1. ScAuAl (#190), r²SCAN geometry: PBEsol + Boltzmann transport with a constant relaxation time (remark: the same calculation in r2SCAN missed its lab check on Hall coefficients for a constant mean free path; so anisotropic that a polycrystal's value can lie far from the mean) ordinary Hall coefficient R0 at 295 K in a weak field parallel to a (negative for electron-like carriers) 2.39 ×10⁻¹⁰ m³/C, low-field ordinary Hall coeff. (295 K, B ∥ c, n-type negative) 44.6 ×10⁻¹⁰ m³/C, directionally averaged low-field Hall coefficient R0 at T = 295 K 16.5 ×10⁻¹⁰ m³/C